According to PBEsol, Pd migration along the Σ5 (210)[001] symmetric tilt grain boundary in fcc Rh (remark: the same calculation in r2SCAN missed its lab check) has a migration barrier of the pair of substitutional Pd and a vacancy on Rh sites (along [001]) of 1.38 eV, a migration barrier of the pair of substitutional Pd and a vacancy on Rh sites (along [1-20]) of 1.56 eV, a migration barrier of the Pd interstitial or interstitialcy (along [001]) of 1.34 eV and a migration barrier of the Pd interstitial or interstitialcy (along [1-20]) of 1.70 eV.